DFT results

crystal	case	method	remark	Bader atomic charge q(Mo) in the electronic ground state [e]	Bader charge of Mo with the core hole (hole charge included) [e]
bare Mo(110)	surface Mo atom (bonded to 10 Mo, and to N of the adsorbate; 0.1 Å above the adsorbate-free surface's top heavy atom) beside the adsorbed product of the step NMe2* → MeN=CH2* + H* (earlier: NMe2 is adsorbed alone), coverage 0.89 per nm²	r2SCAN on r2SCAN+rVV10 geometries	the product may have lower forms	0.25	-0.19